With r²SCAN, we obtain for Cl_i in amorphous InGaZnO₄ with a low mass density of 4.75 g/cm³ (charge -1, as a chloride ion, with Cl bonded to Zn at 2.36 Å, In at 2.50 Å) (remark: a learned potential made the glass) a wavenumber of the highest harmonic normal mode of the defect in a frozen host of 242 cm^-1 and a Bader partial charge on that chlorine of -0.63 e.
Calculations on a defect pair of substitutional Be and substitutional Sn in cubic diamond (carbon) (charge -1, spin 1/2, about C3v symmetry, nucleus: C with 4 C at 1.54 to 1.57 Å, 2.4 Å from the atom with the most spin, mean of 3 alike) with PBEsol on HSE06 geometries yield an isotropic HFCC for ¹³C of 19.7 MHz, a dipolar part of the ¹³C hyperfine interaction, (A∥ − A_iso)/2 of 0.72 MHz and a Voronoi spin population of the atom of 0.010 electrons.